Computed values

We ran DD-RSH-CAM on Li_Pr in PrLiO₂ (space group P2₁/c) (remark: further charges may be stable; 4f levels left out) and found that its (0/−2) CTL above the VBM is 1.96 eV and its (0/−2) CTL below the CBM is 4.28 eV.

We ran r²SCAN+rVV10 on the (1-10) surface plane of C₁₈H₂₀N₄NiO₆ (space group P-1) (outermost layer H (out of H₂O), subsurface H, half a plane of C, C, H (out of CH), C, H, C (out of CH), H, half a plane of C, CO, H, HO (out of H₂O) and N) and found that its perpendicular relaxation of the outermost hydrogen atoms away from the slab's central plane is -0.04 angstrom.

We ran HSE06 hybrid DFT on the (100) surface of Hg2GeO4 (space group Fddd) (ending in 2 O over Hg2Ge, from the bulk band edges) and found that its electron affinity is 5.2 eV.

When F on S's site in ZnGaAsS (space group R3m) is calculated with r²SCAN with HSE06 band edges, the (+1/−1) CTL above the VBM is 1.08 eV and the (+1/−1) CTL below the CBM is 0.84 eV.

When a self-localized hole in ordered SrSe₀.₂S₀.₈ (space group C2/m) is calculated with r²SCAN+rVV10, the E_trap is 0.02 eV, the level energy relative to the VBM (E − E_VBM) is 0.59 eV and the strain energy of the distorted lattice is 0.57 eV.

We ran r2SCAN meta-GGA on a self-trapped electron in Sr3ZnPtO6 (space group R-3c) and found that its E_trap is 1.25 eV, its level position below the CBM is 2.64 eV and its strain energy of the distorted lattice is 1.39 eV.

We ran r2SCAN meta-GGA on the (001) surface of TiAuGa2 (space group P4/mmm) (ending in half a plane of Ga over TiAu) and found that its work function is 4.5 eV.

When the (001) surface of LuNiO3 (space group Imma) (ending in half a plane of Lu over half a plane of O, O, half a plane of Lu and 2 Ni) is calculated with r2SCAN meta-GGA, the perpendicular relaxation of the outermost lutetium atoms away from the slab's central plane is -0.54 angstrom.

When Sr on B's site in h-BN (space group P63/mmc) (in the growth that favours it most) is calculated with r²SCAN+rVV10 with HSE06 band edges, the formation energy at the VBM for charge state +1 is 4.41 eV, the formation energy at the VBM for charge state 0 is 5.97 eV and the formation energy at the VBM for charge state -1 is 8.55 eV.

We ran r²SCAN with HSE06 band edges on O vacancy in MgSn(BO3)2 (space group R-3) (remark: further charges may be stable) and found that its ZPL position for hole capture by a center of charge +1 is 3.04 eV, its Franck–Condon shift for hole capture at charge +1 is 1.81 eV, its mean phonon energy of the q → q + 1 hole-capture transition with q = +1 is 67 meV, its Huang–Rhys factor S (lower bound, hole capture, q = +1) is 27.0, its classical hole capture barrier (q = +1) is 0.21 eV and its luminescence band maximum for radiative capture of a hole by the defect with charge +1 is 1.23 eV.

When a randomly mixed alloy of NbSeS (space group P6₃/mmc) is calculated with r²SCAN+rVV10, the volume is 21 Å³/atom.

When interstitial H in Ag2SnSe3 (space group Imm2) (in the growth that favours it most) is calculated with r²SCAN+rVV10 with HSE06 band edges, the energy of defect formation with the Fermi level at the gap centre is 1.05 eV.

We ran r²SCAN+U on the (001) surface of K2NaMnO4 (space group Fddd) (ending in K over Na, from the bulk band edges) and found that its electron affinity is 1.2 eV.

When platinum(IV) oxide (space group R-3m) is calculated with r²SCAN+rVV10, the depth of the monolayer valence band maximum below the vacuum level is 7.29 eV, the single-layer electron affinity is 5.16 eV, the overall nucleus-to-nucleus thickness of the 2D sheet is 1.89 angstrom, the single-layer strain on separation from the parent crystal is -0.3 %, the center-to-center distance between adjacent layers in the bulk is 4.21 angstrom and the shortest distance between atoms in adjacent layers is 2.95 angstrom.

We ran HSE06 hybrid DFT on Sn on In's site next to interstitial F in bixbyite In2O3 (space group Ia-3) (remark: shallow levels aren't counted) and found that its minimum stable charge is 0 e.

We ran r2SCAN meta-GGA on the (001) surface plane of Sn₃InPd₄La₂ (space group P-4m2) (outermost layer Pd, subsurface InSn and, on the other side, outermost layer La, subsurface Sn) and found that its surface energy averaged over both terminations is 1.19 J m⁻² and its average isotropic surface stress (positive = tensile) is -0.5 N/m.